First-principles data

Formula & Symmetry & System & Method & Remark & Result \\
\hline
Ru(acac)3 adsorbed on Ru(0001) precovered with 1.3 acac per nm² & - & 1.59 nm² cell, acac: acetylacetonate & rev-vdW-DF2 & - & net Bader charge on the adsorbate -1.07 e; work function change on adsorption -0.76 eV; highest harmonic wavenumber of the adsorbate 3099 cm-1 \\
bilayer of MoSSe (S-Mo-Se from the bottom) on MoSSe (Se-Mo-S from the bottom) in AbA BaB stacking & - & registry given bottom first, anions in caps & rev-vdW-DF2 & not checked against measurements; sensitive to the choice of valence shells & interlayer spacing between the facing atomic planes 3.029 Å \\
the aqueous oxidation of the Ge-Ge bond of GeHF2-GeH3 (a cluster model of germanium) by HO2⁻ & - & 3 further explicit waters, etchant at 1 mol/L, multistep oxidation & PBE0-D3(BJ)/SMD//B3LYP-D4 & this method missed its lab check & Gibbs energy of the reactant complex relative to the separated reactants (25 °C) 20.8 kJ/mol; Gibbs energy of the intermediate relative to the separated reactants (adduct, 25 °C) -23.0 kJ/mol; Gibbs energy of the second transition state relative to the separated reactants (Ge-O forms, Ge-Ge breaks, O-O breaks and H transfer, 25 °C) 43.2 kJ/mol; Gibbs energy of the product complex relative to the separated reactants (25 °C) -404.8 kJ/mol \\
BHOCH(CH2N(CH3)2)(CH3) adsorbed on Cu(111) & - & - & r2SCAN+rVV10//rev-vdW-DF2 & the same calculation in rev-vdW-DF2 missed its lab check & formation energy (against BH3(g), H2O(g), CH4(g), NH3(g) and H2(g)) 2.42 eV \\
reaction InH$_{2}$F(g) → InHF(g) + H(g) & - & - & B2GP-PLYP-D3(BJ)//ωB97X-D3(BJ) & not checked against measurements & bond dissociation energy at 0 K 2.83 eV \\
reaction of Si(OH)$_{2}$F–OSi(OH)$_{3}$ (model compound for SiO$_{2}$) with HF and the H$_{3}$O⁺ ion that cleaves the Si–O linkage in water & - & associative mechanism, 3 additional explicit waters, preformed etchant complex at 1 mol/L & ωB97M-V/SMD//B3LYP-D4 & this method missed its lab check & Gibbs energy of the product complex relative to the separated reactants (25 °C) 17.4 kJ/mol \\
amorphous In-Ga-Zn-O (In:Ga:Zn = 1:1:4) & - & O atom (bonded to 4 Zn; 3.49 Å from the defect) at interstitial H (charge +1; as a hydroxyl; nearest metals Zn at 2.5 Å, Zn at 2.5 Å, In at 2.6 Å, Zn at 2.7 Å and In at 2.7 Å) & r2SCAN & such values missed their lab check; a learned potential made the glass; includes a lasting rearrangement of the glass & quadrupole coupling C_Q of ¹⁷O 2.53 MHz; field-gradient asymmetry η 0.06 \\
amorphous Si$_{36}$N$_{22}$C$_{28}$H$_{54}$ (SiCN:H, [H] = 39 at.%) & - & reaction Si-N + HF → Si-F + H-N of one molecule with one Si-N bond, one representative 1.77 Å bond, attacked Si coordinated by 1 N and 3 C, leaving N by 3 Si at 113° and 119° to that bond & r2SCAN on r2SCAN+rVV10 geometries & barely checked against measurements; the glass is a bond-switching model; probably about 0.2 eV too low, to judge by coupled cluster on molecules; the highest of 2 saddles & transition-state energy (relative to the free gas and the empty glass) 1.00 eV; activation barrier (from the molecule's lowest state beside the bond) 1.47 eV \\
rutile GeO$_{2}$ & P4$_{2}$/mnm, tetragonal & germanium vacancies, charge state -4, free-carrier scattering neglected, directionally averaged & HSE06 (partly with r2SCAN force constants) + T-matrix and Boltzmann transport & the same calculation in r2SCAN missed its lab check on dopants that give free carriers; the defect's scattering is probably a little low; the change in the bonds probably reaches beyond the atoms calculated; a lower structure may have been missed; this charge state may not be the stable one & threshold defect concentration (lowering the lattice thermal conductivity at 300 K by 10%) 1.6e+19 cm⁻³; threshold defect concentration (lowering the lattice thermal conductivity at 300 K by 50%) 2.3e+20 cm⁻³ \\
the aqueous equilibrium [Fe(H2O)6]³⁺ + C6H5N3 ⇌ [Fe(C6H5N3)(H2O)5]³⁺ + H2O & - & ligand, in any protonation state: benzotriazole & ωB97M-V/SMD//B3LYP-D4 with no outer waters & this method missed its lab check; the method's mean absolute error on like measurements is 8.1 log units & log10 of the binding constant at 25 °C 0.2; standard Gibbs energy of reaction at 25 °C -1.4 kJ/mol \\
low-density amorphous structure of InGaZnO$_{4}$ at 4.75 grams per cubic centimetre & - & Ga atom (bonded to 4 O; 3.26 Å from the defect) at an O vacancy holding one H (charge +1; as H on metal; the missing O was bonded to 2 In and 1 Ga; nearest metals Ga at 1.9 Å, In at 2.4 Å, In at 2.9 Å, Zn at 3.3 Å and Zn at 4.0 Å) & r2SCAN & such values missed their lab check; a learned potential made the glass & quadrupole coupling C_Q of ⁷¹Ga -19.3 MHz; field-gradient asymmetry η 0.71 \\
the gas-phase dissociative ionization e⁻ + ZrFCl2 → ZrFCl + Cl⁺ + 2 e⁻ & - & - & ωB97M-V//ωB97X-D3(BJ) & not checked against measurements & thermochemical threshold energy at 0 K 18.34 eV \\
amorphous Si$_{3}$N$_{4}$ with surface densities of 4.3 NH$_{2}$ and 4.3 NH per nm² & - & tricarbonyl(trimethylenemethane)ruthenium adsorbed on a full inhibitor layer of pivalic acid (bound by tBuCOOH + NH2* → C5H9O2* + NH3; 3.4 per nm²), less one molecule per cell,, 10 Pa gas pressure, 1.16 nm² cell & transition-state theory on optB88-vdW//r2SCAN+rVV10 & not checked against measurements; one patch of a glass that a learned potential made; the slab has a lower form; with estimated vibrations & log10 of the equilibrium fractional coverage by the intact molecule, ignoring reactions (250 °C) -5.1 \\
B1 N1 & F-43m, cubic & Si incorporated on the N sublattice, -1 charge state, 1 × 10²⁰ defects per cm³, excluding phonon scattering by free carriers & r2SCAN + T-matrix and Boltzmann transport & this method missed its lab check on dopants that give free carriers & mean phonon-defect scattering rate from the mass change alone (3 THz) 0.029 ns⁻¹; mean phonon-defect scattering rate from the mass change alone (4 THz) 0.098 ns⁻¹; mean phonon-defect scattering rate from the mass change alone (6 THz) 0.59 ns⁻¹; mean phonon-defect scattering rate from the mass change alone (8 THz) 2.4 ns⁻¹; mean phonon-defect scattering rate from the mass change alone (12 THz) 28 ns⁻¹; mean phonon-defect scattering rate from the mass change alone (16 THz) 63 ns⁻¹ \\
clean (110) surface of tungsten & - & reaction Hf(OtBu)4 → Hf(OtBu)3* + OtBu* (Hf(OtBu)4 = tetrakis(tert-butoxo)hafnium) at a full inhibitor layer of (dimethylamino)trimethylsilane (bound by SiMe3(NMe2) → SiC5H14N* + ½ H2; 2.0 per nm²), 10 Pa gas pressure, 1.48 nm² cell & transition-state theory on rev-vdW-DF2//r2SCAN+rVV10 & not checked against measurements; from a constrained structure, not a true saddle; the final products' energy is unknown; the inhibitors move aside, over an unknown barrier; with estimated vibrations & log10 of the net rate per site in s⁻¹, ignoring competing reactions (150 °C) -47.0; log10 of the net rate per site in s⁻¹, ignoring competing reactions (250 °C) -39.4; log10 of the net rate per site in s⁻¹, ignoring competing reactions (350 °C) -34.2 \\
cyclo[CH2CH2CH2CH2CH2CH2] adsorbed on Si-terminated TiSi(210) (axes b < c < a) & - & - & detailed balance with unit sticking on optB88-vdW//rev-vdW-DF2 & the same calculation in rev-vdW-DF2 missed its lab check on binding energies & log10 of the desorption rate constant in s⁻¹ (200 °C) 8.8; log10 of the desorption rate constant in s⁻¹ (300 °C) 10.0; log10 of the desorption rate constant in s⁻¹ (400 °C) 10.7 \\
amorphous In-Ga-Zn oxide (In:Ga:Zn = 4:2:3) & - & O atom (bonded to 3 In and 1 Zn; 2.65 Å from the defect) at interstitial H (charge -1; as H on metal; nearest metals Ga at 1.6 Å, Zn at 2.0 Å, In at 2.7 Å, Zn at 3.0 Å and Zn at 3.3 Å) & HSE06 on r2SCAN geometries & such values missed their lab check; a learned potential made the glass; usually not the lowest form at this charge & quadrupole coupling C_Q of ¹⁷O 2.48 MHz \\
baddeleyite-type HfO$_{2}$ & - & Br incorporated on the O sublattice, charge-state-specific ground-state geometry & HSE06 & not checked against measurements & transition level above valence band (+3/+1) 0.92 eV; pressure coefficient of the transition level's height above the valence band (+3/+1) -16 meV/GPa; pressure coefficient of the transition level's depth below the conduction band (+3/+1) 17 meV/GPa \\
O interstitial in amorphous In-Ga-Zn-O (In:Ga:Zn = 2:1:2) & - & at a site where it rests at charge 0 as a peroxide ion, with O bonded to Zn at 2.10 Å, In at 2.20 Å, In at 2.21 Å, and O bonded to In at 2.28 Å, In at 2.41 Å, In at 2.51 Å & HSE06 (relaxed in HSE06) & a learned potential made the glass; not checked against measurements, and a related check on crystals missed; one site in one model & effective correlation energy U -0.77 eV \\
YAG (Y3Al5O12) & Ia-3d & interstitial B, in the growth that favours it most, with chemical potentials relative to the elements of -0.09 eV for B & r2SCAN with HSE06 band edges & a lower state may be missing; not checked against measurements & formation energy with Fermi level at valence band top (charge +2) -3.31 eV; formation energy with Fermi level at valence band top (charge +1) 0.93 eV; formation energy with Fermi level at valence band top (charge 0) 6.24 eV; formation energy with Fermi level at valence band top (charge -1) 11.84 eV \\
gaseous FeCpCl(CO)⁻ & - & quartet, anion of: carbonylchloro(cyclopentadienyl)iron & ωB97X-D3(BJ) & a ground state's spin is unsure & Hirshfeld charge on the Fe atom 0.16 e; Hirshfeld charge on the cyclopentadienyl ligand -0.46 e; Hirshfeld charge on the Cl atom -0.50 e; Hirshfeld charge on the carbonyl ligand -0.21 e; Hirshfeld spin population on the Fe atom 2.98; Hirshfeld spin population on the cyclopentadienyl ligand 0.16 \\
amorphous TeO2 & - & - & r2SCAN+rVV10 & a learned potential made the glass & density 5.61 g/cm³ \\
gaseous CH3CHCCCH2 & - & 10 Pa in 100 Pa N$_{2}$ & unimolecular rate theory on ωB97M-V//PBE0-D3(BJ) & this method missed its lab check on main-group rates; faster routes may be missing & log10 of an upper bound on the total one-step unimolecular decomposition rate in s⁻¹ (100 °C) -28.6; log10 of an upper bound on the total one-step unimolecular decomposition rate in s⁻¹ (200 °C) -19.0; log10 of an upper bound on the total one-step unimolecular decomposition rate in s⁻¹ (300 °C) -12.7; log10 of an upper bound on the total one-step unimolecular decomposition rate in s⁻¹ (400 °C) -8.1; temperature at which an upper bound on the total one-step unimolecular decomposition rate reaches 0.01 s⁻¹ 605 °C \\
the gas-phase dissociative electron attachment e⁻ + GaF2I → GaF2⁻ + I & - & - & ωB97M-V//ωB97X-D3(BJ) & not checked against measurements & thermochemical threshold energy at 0 K -0.10 eV \\